DFT results

CdCo2Nd [Pmma, #51]; PBEsol; crystal density 8.810 g cm⁻³; mean NN distance 2.523 Å; a 4.937 Å; lattice constant b 4.000 Å; unit cell dimension c 7.149 Å; mean nearest-neighbour (NN) distance of cadmium for a coordination number of 4 2.785 Å
Ag4AlLaY2 [P4/mmm, #123], superlattice with a 1 + 1 repeat; r2SCAN; crystal density 7.133 g cm⁻³; mean NN distance 3.031 Å; a 4.826 Å; unit cell dimension c 7.748 Å; mean nearest-neighbour (NN) distance of lanthanum for a coordination number of 8 3.235 Å; mean nearest-neighbour (NN) distance of aluminum for a coordination number of 8 2.963 Å